Computed values

Formula  Space group  Method  Volume [A^3/atom]
CuGa2AsSeS  C2221  PET-MAD-S 1.6 (machine-learned potential)  21.1
YZr2N3  P-3m1  LDA  12.3